Computed values

Compound	Case	Functional	²⁷Al quadrupolar coupling constant [MHz]	∫(ρ↑ − ρ↓) dV over the atom's Voronoi cell [electrons]
aluminium nitride	Sr at the Al position (Sr_Al), charge +1, spin 1, about Cs symmetry, nucleus: Al with 4 N at 1.85 to 1.90 Å, 1.9 Å from the atom with the most spin, mean of 4 alike	DD-PBE0 on HSE06 geometries	6.54	-0.005
alpha-aluminum(III) oxide	pair made of Mg at the Al position and Mg at the Al position (Mg_Al–Mg_Al), charge -1, spin 1/2, about C1 symmetry, nucleus: Al with 6 O at 1.83 to 2.01 Å, 1.83 Å from the atom with the most spin	PBEsol on HSE06 geometries	3.45	-0.004